Calculated properties

| Formula | Functional | Remark | Electronic energy change of the reaction, ΔE [eV] | Free energy of reaction, ΔG_r, at 200 °C and a partial pressure of 1 bar for each gas [eV] | Free energy of reaction, ΔG_r, at 300 °C and a partial pressure of 1 bar for each gas [eV] | Free energy of reaction, ΔG_r, at 400 °C and a partial pressure of 1 bar for each gas [eV] |
|---|---|---|---|---|---|---|
| reaction Mo(C6H6)2(g) + 3 NH3(g) → Mo(s) + 9/2 C2H4(g) + 3 HCN(g) | rev-vdW-DF2 | this method missed its lab check, putting depositions too far uphill | 6.01 | 2.38 | 1.71 | 1.05 |